[r2SCAN meta-GGA] Pt8B2P [C2/m]: nearest-neighbour Pt–B distance = 2.06 Å, nearest-neighbour Pt–P distance = 2.33 Å